Formula  Space group  Method  Shear modulus μ [GPa]  Modulus of elasticity in tension [GPa]  Negative ratio of transverse to axial strain  Calculated density [g/cm^3]  Bulk modulus [GPa]  Universal elastic anisotropy (AU)
Y₂MgAu₃Al₄  P-4m2  r2SCAN meta-GGA  38.4  102  0.33  7.56  98.2  0.43
Ba2CaCrO6  Fm-3m  r2SCAN meta-GGA  64.5  165  0.28  5.56  125  0.08